Crystal, Case, Method, d_min(N_ads-Re_surf) [angstrom]
Hf(NMe2)4 adsorbed on bare Re(0001), "coverage 0.95 per nm², intact", rev-vdW-DF2, 2.32